A Zn atom (neighbours O at 1.87, 1.94, 2.01 and 2.14 Å; nearest metal Ga at 2.90 Å) in low-density a-InGaZnO<sub>4</sub> model with ρ = 5.53 g·cm⁻³ (defect-free, melt-quenched sample 6) was studied in HSE06 ΔSCF on r2SCAN geometries (remark: not checked against measurements; a learned potential made the glass), where its Zn 2p BE shift vs. mean Zn BE of the defect-free film equals 0.35 eV.